DFT results

## 4H-SiC (space group P6₃mc, No. 186), O_C–V_C center, at the h site of C and the k site of C, spin moment 1 μB in charge state +1 and 0 μB in charge state 0
DD-r2SCAN results
remark: such values missed their lab check
Franck–Condon relaxation energy in charge state +1 after a vertical transition from charge state 0: 0.50 eV
S (q = +1, from the q = 0 geometry): 10
effective mode energy in charge state +1, one-dimensional +1/0 configuration coordinate: 44 meV
Franck–Condon relaxation energy in charge state 0 after a vertical transition from charge state +1: 0.56 eV
S (q = 0, from the q = +1 geometry): 10
effective mode energy in charge state 0, one-dimensional +1/0 configuration coordinate: 51 meV

## α-Al₂O₃, C_O–V_O center, M_tot = 1 μ_B at q = +1, M_tot = 0 μ_B at q = 0, metastable state at q = +1
HISS results
remark: such values missed their lab check
Franck–Condon relaxation energy in charge state +1 after a vertical transition from charge state 0: 1.36 eV
S (q = +1, from the q = 0 geometry): 20
effective mode energy in charge state +1, one-dimensional +1/0 configuration coordinate: 59 meV
Franck–Condon relaxation energy in charge state 0 after a vertical transition from charge state +1: 1.32 eV
S (q = 0, from the q = +1 geometry): 20
effective mode energy in charge state 0, one-dimensional +1/0 configuration coordinate: 58 meV

## β-Si₃N₄, Ge_Si–Ge_Si center, net spin moment: 0 μB for charge 0, 1 μB for charge -1
DFT-r2SCAN results
remark: one charge is never the lowest (negative U); the pair isn't bound at some charges; from an extrapolated curve; such values missed their lab check
Franck–Condon relaxation energy in charge state -1 after a vertical transition from charge state 0: 1.31 eV
S (q = -1, from the q = 0 geometry): 30

## monoclinic Ga₂O₃, vanadium at the gallium position, Ga sublattice position coordinated by 6 O atoms, mean separation 2.00 Å, total spin magnetization 0 μB (charge state +2), 1 μB (charge state +1), metastable state of the +2 defect
DFT-HSE06 results
remark: such values missed their lab check
Franck–Condon relaxation energy in charge state +2 after a vertical transition from charge state +1: 1.08 eV
S (q = +2, from the q = +1 geometry): 29
effective mode energy in charge state +2, one-dimensional +2/+1 configuration coordinate: 32 meV
Franck–Condon relaxation energy in charge state +1 after a vertical transition from charge state +2: 1.25 eV
S (q = +1, from the q = +2 geometry): 34
effective mode energy in charge state +1, one-dimensional +2/+1 configuration coordinate: 32 meV